Calculations on O3 Pb1 Ti1 (R3m) with PBEsol (remark: doubtful: two programs disagree under PBEsol; without LO-TO splitting) yield an ω_max(Γ) of 566 cm⁻¹. As measured, O3 Pb1 Ti1 (tetragonal, P4mm) has a highest zone-centre phonon of 794 cm⁻¹ (single crystal, A1(LO3) mode, Raman).

Calculations on Lu1 Na1 O6 P2 (R3) with r2SCAN+D3(BJ)-ATM (remark: without LO-TO splitting) yield an ω_max(Γ) of 1267 cm⁻¹.

With r2SCAN, we obtain for As3 In4 N1 (Amm2) (biaxially strained by -2.25% in the (001) plane) (remark: without LO-TO splitting) an ω_max(Γ) of 442 cm⁻¹.

Calculations on Cu1 Pd1 Rh1 Ti1 (Pmmm) with PBEsol (remark: without LO-TO splitting) yield an ω_max(Γ) of 243 cm⁻¹.

With r2SCAN, we obtain for SrCaO2 (I41/amd) (+3% uniaxial strain along [110]) (remark: without LO-TO splitting) an ω_max(Γ) of 364 cm⁻¹.

Calculations on Al2 Au4 Sc1 Ti1 (P4/mmm) with LDA (remark: without LO-TO splitting) yield an ω_max(Γ) of 290 cm⁻¹.

With r2SCAN, we obtain for Li2SiS3 (Cmc21) (remark: without LO-TO splitting) an ω_max(Γ) of 593 cm⁻¹.

Calculations on Ba2 O3 Zn1 (Immm) with BEEF-vdW (remark: without LO-TO splitting) yield an ω_max(Γ) of 415 cm⁻¹.